tetragonal AgAlS₂ (101) covered by B2 VTc (100) by r²SCAN+rVV10 with HSE06 band edges (remark: this method failed a lab check: a barrier's change between two metals on one substrate) → electron barrier 0.908 eV, hole barrier 2.28 eV
YAs in contact with AlP (110) by r²SCAN with HSE06 band edges (remark: this method failed a lab check: a barrier's change between two contacts on one III–V crystal; this method failed a lab check: a barrier's change between two nitrides or other such compounds on Si or Ge) → electron barrier 0.804 eV, hole barrier 1.45 eV